DFT results

Q: What does r2SCAN give for the Ta/InAs(001) interface?
A: The interface energy is -0.21 J/m².

Q: What does HSE06 + SOC give for Al0.6875Ga0.3125P/AlP on AlP(001)?
A: The electron barrier from the first layer into the second is -0.173 eV, the hole barrier from the first layer into the second is 0.201 eV, the calculated first layer's gap is 2.222 eV and the calculated second layer's gap is 2.250 eV.